1. BiS2 [C2/m]: PBE+D3(BJ) average volume per atom 23 Å^3/atom
2. SiO2 [P6222]: rigid-ion Morse (force field) energy per atom referenced to the C2221 structure -51.26 meV/atom
3. CdSnAs2 [R3m]: LDA formation energy from the elements 0.0 eV atom⁻¹; vs experiment: CdSnAs2 (I-42d): formation enthalpy = -60.7 kJ/mol
4. tetragonal NbH (niobium monohydride) [I4/mmm], under biaxial strain of +1.5% in the (001) plane: GGA-PBEsol average volume per atom 10 Å^3/atom
5. monoclinic ordered Sc0.875Al0.125N [C2/m]: GGA-PBEsol (remark: doubtful: the gap is so narrow that the bands may be crossed or inverted) calculated band gap 0.0 eV
6. tetragonal indium aluminum oxide InAlO3 [I4/mcm]: SCAN calculated band gap 1.3 eV
7. trigonal gold gallium telluride AuGaTe2 [P-3m1]: GGA-PBEsol formation energy from the elements -0.1 eV atom⁻¹
8. rhombohedral CGeSn2 [R3m]: PET-OMAD-S (machine-learned potential) G_Hill 33.98 GPa, Young's modulus (Voigt–Reuss–Hill average) 88.29 GPa, C11 110.6 GPa, C12 46.96 GPa, C13 49.01 GPa, C33 156.7 GPa